RPBE//rev-vdW-DF2 run on the reaction Mo((CH3)3CN)Cl* → MoCl* + (CH3)3CN* on Mo(110) (remark: the saddle is mainly another motion than the bond's breaking) finished: E_a from the adsorbed reactant = 0.59 eV
r²SCAN+rVV10//rev-vdW-DF2 run on Ru(101̄5): cyclo[C(CC)CCHCHCHCH]* → cyclo[C(CC)CCCHCHCH]* + H* (remark: the same calculation in rev-vdW-DF2 missed its lab check) finished: E_a from the adsorbed reactant = 0.68 eV